formula & symmetry & system & functional & remark & result \\
\hline
zinc-blende InP & F$\bar{4}$3m, #216 & complex formed by substitutional Si on the In site and substitutional Mg on the In site, defect charge of 0 & r²SCAN & - & Bader charge of In (one atom 4.6 Å from the defect's centre) 0.82 e; Bader charge of In (mean over 3 atoms 5.4 Å from the defect's centre) 0.82 e \\
zinc-blende GaAs & - & complex formed by a Ga-on-As antisite defect and a Ga-on-As antisite defect, defect charge of -2 & r²SCAN & - & Bader charge of Ga (mean over 2 atoms 1.8 Å from the defect's centre, the lower in value of 2 sorts there) -0.03 e; Bader charge of Ga (one atom 1.8 Å from the defect's centre, the higher in value of 2 sorts there) 0.31 e; Bader charge of Ga (mean over 4 atoms 3.1 Å from the defect's centre) 0.44 e; Bader charge of As (mean over 2 atoms 3.5 Å from the defect's centre) -0.68 e; Bader charge of Ga (mean over 2 atoms 4.0 Å from the defect's centre) 0.46 e; Bader charge of As (one atom 4.5 Å from the defect's centre) -0.67 e \\
Si$_{2}$N$_{2}$O & - & lattice N atom given an initial recoil energy, sinoite lattice with c < b < a, 3-fold Si-coordinated site, cell size 200 atoms, temperature 0 K, [-0.17 1 -0.64] knock-on, 54° off the vector to a bonded neighbour, Si atom 1.0 Å ahead with a lateral offset of 1.4 Å, one simulation with 17.2 eV transferred to the struck atom & RPBE on r2SCAN geometries & not checked against measurements & potential energy over the perfect crystal's (at the trajectory's highest frame) 13.42 eV \\
conversion of surface-bound HCOOH to surface-bound CHOH and one O adatom on Ir(211) with acac preadsorbed at an areal density of 1.6 nm⁻² & - & 1.82 nm² cell, acac: acetylacetonate & optB88-vdW//rev-vdW-DF2 & the same calculation in rev-vdW-DF2 missed its lab check on clean surfaces' barriers; the layer has a lower arrangement that the search missed; counts from the reactant's rearranged layer; the top may be too high, as its layer is in a higher form than the reactant's; the search may have missed a lower arrangement of the layer; the clean surface's cell may differ in width & energy of the transition state less that on the clean surface, both relative to the gas 0.15 eV \\
a-In-Ga-Mg-O (In:Ga:Mg = 1:1:1) containing an H_i defect & - & 4-site mean, nearest metal neighbours of the hydroxyl O: 2 In, 1 Mg & HSE06 & a learned potential made the glass; not checked against measurements & lowest single-hop barrier (charge +1, the proton moves to another O) 0.48 eV \\
dimerized Ge(100) (2×1) fully covered by OH/H pairs, one per dimer, with the OH groups in line along one side of the row & - & N atom (in C4H12NSi; bonded to 2 C and Si; accepting an H bond from O) of the adsorbed product of the step O-H* + SiH2(NEt2)2 → O-SiH2(NEt2)* + HNEt2, areal coverage of 0.78 per square nanometer & PBEsol ΔSCF on r2SCAN+rVV10 geometries & not checked against measurements; the product may have lower forms & core-level N 1s binding-energy shift (relative to N bonded to 2 C and Si in gaseous SiH2(NEt2)2) -0.30 eV \\
complex of MoCl$_{3}$ with SiCl$_{4}$ produced in the gas-phase abstraction reaction between MoCl$_{4}$ and SiCl$_{3}$ & - & quartet state & ωB97M-V//ωB97X-D3(BJ) & not checked against measurements & enthalpy at 298 K relative to the separated reactants -158.3 kJ/mol \\
bixbyite In2O3 & Ia-3 & Al on In's site, on the 8a site with 6 O neighbours at a mean 2.18 Å & r²SCAN & this charge state isn't settled & Bader charge of the Al atom (defect charge +2) 2.59 e \\
H elimination from cyclo[CH(SiH$_{3}$)CHCHCHCH]* to cyclo[CH(SiH$_{2}$)CHCHCHCH]* + H* on HfSi(210) with Si termination (axes b < c < a) & - & - & RPBE//rev-vdW-DF2 & the saddle has no imaginary mode on a rigid slab & activation barrier from the adsorbed reactant 0.49 eV; energy of the transition state relative to the gas-phase reactant -0.11 eV \\
unsupported orthorhombic GeO$_{2}$(110) film (α-PbO$_{2}$ type, Pbcn, 2 cation layers) & - & 4.3 x 5.3 x 4.8 Å reference cell for hkl, uncovered surfaces & one-shot HSE06 on r2SCAN+rVV10 orbitals and geometries & not checked against measurements & surface energy (mean of both faces) 1.2 J/m2; energy relative to the bulk rutile (P42/mnm) phase 704.4 meV per cation; energy of the crystal that it was cut from relative to the bulk rutile (P42/mnm) phase 115 meV per cation \\
non-polar orthorhombic (Pbcn) HfO2 with Sr on 3.12% of the cation sites and Mo on 3.12% of the cation sites & - & stress-free, one quasi-random Hf30SrMoO64 cell & r2SCAN+rVV10 & - & mean Bader charge of Sr 1.61 e; mean Bader charge of Hf 2.73 e; mean Bader charge of Mo 2.90 e; mean Bader charge of O -1.35 e \\
gas-phase oxidative addition NbHCp2 + SiH2Cl2 → NbH2(SiHCl2)Cp2 & - & - & ωB97X-D3(BJ) & - & Hirshfeld charge on the Nb in the first reactant 0.39 e; Si-H distance (reacting bond in the second reactant) 1.47 Å; Si-H Mayer bond order (reacting bond in the second reactant) 0.94; Hirshfeld charge on the Si in the second reactant 0.35 e \\
thermal ALD of Al3Sc on Al/Sc-terminated Al3Sc(111) from Sc(MeCp)3, then Al(N(CH3)2)3, then H2 & - & doses: 10 Pa for 2 s then 100 Pa for 10 s then 100 Pa for 10 s, with 5 s purges & a mean-field microkinetic model on rev-vdW-DF2 (worse than guessing on published processes) & this model missed its lab check; growth from the precursor alone may be false; the precursor already loosens a ligand as it lands; the model has no sink for the precursor's carbon, so any that stays limits growth; saturation is unsure, as dense layers rebuild the surface; no growth of Al3Sc, with solid AlN favoured; that may be false, as this functional puts deposition too far uphill & net Al growth per cycle (300 °C) 0.0097 atoms/nm² \\
amorphous gallium zinc oxide with an atomic Ga:Zn ratio of 5:1 & - & O atom (bonded to 3 Ga at 1.84 to 1.90 Å), pristine, quenched model 3 & HSE06 on r2SCAN geometries & such values missed their lab check; a learned potential made the glass & quadrupole coupling C_Q of ¹⁷O 5.82 MHz \\
product complex of the gas-phase abstraction TaH3Cp2 + Cl → TaH2Cp2 + HCl & - & doublet state & PBE0-D3(BJ)//ωB97X-D3(BJ) & not checked against measurements; strong spin-orbit coupling is left out & enthalpy at 298 K relative to the separated reactants -205.9 kJ/mol \\
4H-SiC (space group P6₃mc) in which Mn replaces 6.25% of the Si atoms (3.0×10²¹ cm⁻³) & - & periodic neutral impurity centers of 3m symmetry, pseudo-cubic site with a first shell of 4 C, pristine r2SCAN lattice vectors, non-SOC calculation & HSE06 on r2SCAN geometries & not checked against measurements; another form is close in energy, and other methods may prefer it; one dopant per cell can't show mixed charge states & number of free carriers per dopant in the host's bands 0.00 \\
wurtzite AlN & P63mc & Be on Al's site next to Ti on Al's site, charge 0, atom: Be with 4 N at 1.80 to 1.93 Å, part of the defect & r2SCAN ΔSCF & such values missed their lab check, which had only other elements; functionals differ on Be's initial-state shifts & initial-state part of the Be 1s shift (relative to Be on Al's site at charge -1) 0.66 eV; final-state (screening) part of the Be 1s shift (relative to Be on Al's site at charge -1) 0.02 eV \\
α-cristobalite SiO2(101) with 4.9 single silanols per nm² & - & surface O atom (bonded to H and Si, and to In of the adsorbate; 0.1 Å above the adsorbate-free surface's top heavy atom) beside intact adsorbed InMe2(OiPr), coverage 0.61 per nm² & r2SCAN on r2SCAN+rVV10 geometries & at best metastable, as a reacted form is lower & Bader charge of O (ground state) -1.47 e; Bader charge of O (with the core hole, counting its charge) -0.93 e \\
(110)-oriented silicon in which every top surface atom carries one F atom & - & etch step (*Si)(*SiF)2SiF + H2O(g) → (*Si)(*SiF)2Si(OH) + HF(g) (H2O replacing F), cell area 1.25 nm² & r2SCAN+rVV10 & not checked against measurements & adsorption energy before reaction (negative if bound) -0.43 eV; reaction energy (from the separated reactants to the separated products) 0.20 eV; reaction energy (from the separated reactants to the adsorbed products, before desorption) 0.32 eV \\
ZrSiO$_{4}$ & I4$_{1}$/amd, #141 & substitutional P on the Si site, total magnetic moment 1 μB for q = 0 and 0 μB for q = -1, metastable configuration at q = 0 & r²SCAN & one charge is never the lowest (negative U); it has rearranged away from the named sites; a lower electronic state was found; one vibration describes it poorly; such values missed their lab check & Huang Rhys factor (charge 0, from the geometry of charge -1) 38; effective phonon energy (charge 0, along the 0/-1 configuration coordinate) 71 meV; Huang Rhys factor (charge -1, from the geometry of charge 0) 31; effective phonon energy (charge -1, along the 0/-1 configuration coordinate) 53 meV; emission width at 0 K (hole capture at charge -1) 0.53 eV \\
TaC & Fm$\bar{3}$m, #225 & freestanding (100) thin film (t = 0.67 nm), conduction along [001] at 300 K, 3 atomic planes thick & PBEsol on rescaled r2SCAN geometries & not checked against measurements & ballistic conductance per width 7.74 G₀/nm; ballistic conductance per cross-sectional area 0.900 ×10¹⁵ S/m²; ratio to the bulk's ballistic conductance per area 0.947; ratio to the bulk's conductivity (at the same constant relaxation time) 0.748 \\
beta-Si3N4 & P63/m & Se on N's site, charge -2, spin 1/2, on the N site with 3 Si at a mean 1.74 Å, about C1 symmetry, nucleus: Si with 3 N at 1.78 to 1.81 Å and 1 Se at 2.33 Å, with the most spin & PBEsol on HSE06 geometries & this charge is never the stable one & net spin on the atom (in its Voronoi cell) 0.313 electrons \\
surface reaction Ru(CO)$_{5}$(ads) → Ru(CO)$_{4}$(ads) + CO(ads) on Ru(0001) at an initial CO coverage of 7.5 nm⁻² & - & supercell area of 1.59 nm² & optB88-vdW//rev-vdW-DF2 & the same calculation in rev-vdW-DF2 missed its lab check on clean surfaces' barriers; the saddle has no imaginary mode on a rigid slab & energy of the transition state relative to the gas-phase reactant -3.04 eV; energy of the transition state less that on the clean surface, both relative to the gas 1.27 eV \\
gaseous SnCl3Br & - & name: bromotrichlorotin & binary-encounter-Bethe (BEB) theory on G0W0 levels//ωB97X-D3(BJ) & not checked against measurements & electron-impact ionization rate coefficient (Maxwellian electrons, kT = 2 eV) 2.9e-16 m³/s; electron-impact ionization rate coefficient (Maxwellian electrons, kT = 3 eV) 3e-15 m³/s; electron-impact ionization rate coefficient (Maxwellian electrons, kT = 5 eV) 2.3e-14 m³/s; electron-impact ionization rate coefficient (Maxwellian electrons, kT = 10 eV) 1.2e-13 m³/s \\